First-principles data

We ran r²SCAN on C occupying Si sites at the (211) twin boundary of C11b WSi₂ (Si substitutional site, 3.5 Å off the boundary plane, 1 solute/0.85 nm²) (remark: not checked against measurements) and found that its ΔE_seg from a substitutional site in bulk WSi₂ (negative = attractive) is -0.27 eV.